## Ti<sub>4</sub>TaV<sub>3</sub>Si<sub>8</sub> (titanium tantalum vanadium silicide) (#25), neutral Ti vacancy defect (site 3 of 4), relative to the pure elements, supercell of 32 atoms
DFT-PBEsol results
formation energy: 2.03 eV